Q: What does GGA-PBE give for VNb2CN2 [P-6m2]?
A: The formation energy is -0.80 eV/atom.